Formula  Space group  System  Theory  Result
Zn2AgBO4  I-42m  -  SevenNet-0 (machine-learned potential)  volume 10.9 Å³/atom
Pd2PtAg  P4/mmm  -  r²SCAN  Drude plasma energy (mean over directions) 6.475 eV; Drude plasma energy (in the basal plane) 6.158 eV; Drude plasma energy (along c) 7.065 eV; resistivity times mean free path, ρλ (mean over directions) 7.139 10⁻¹⁶ Ω m²; resistivity times mean free path, ρλ (in the basal plane) 7.860 10⁻¹⁶ Ω m²; resistivity times mean free path, ρλ (along c) 6.033 10⁻¹⁶ Ω m²
Cu2GeSe2Te  Imm2  -  PET-MAD-S 1.6 (machine-learned potential)  bulk modulus 60 GPa
Ge3P4  P-43m  -  GW (G0W0 from HSE06)  computed band gap 0.97 eV
ordered Sn0.25Si0.375Ge0.375  Pm  +1% uniaxial strain along [001]  LDA  computed band gap 0.00 eV
BaGeF6  Fm-3m  on the lattice of BaSnF6  r²SCAN  mean distance to the nearest neighbour 1.935 Å; mean distance from the Ge site to its 6 nearest neighbours 1.821 Å
RbTaF6  Fm-3m  -  HSE06  computed band gap 8.81 eV
MgSr3O  Pm-3m  -  OFR2  volume 29.3 Å³/atom
AuNiTi2  P4mm  -1.2% biaxial strain in the (100) plane  HSE06  computed band gap 0.00 eV
SrRa3Se4  Cmmm  -  PET-MAD-S 1.6 (machine-learned potential)  shear modulus (Hill average) 21.48 GPa; Young's modulus (Hill average) 52.79 GPa; Poisson's ratio (Hill average) 0.228; longitudinal speed of sound in a polycrystal 3.205 km/s; transverse speed of sound in a polycrystal 1.902 km/s; elastic Debye temperature 186.8 K
Mg3HgO4  Cmmm  -  PBEsol  formation energy -2.06 eV/atom
MgTiPtPd  F-43m  -  SOGGA11  bulk modulus 140 GPa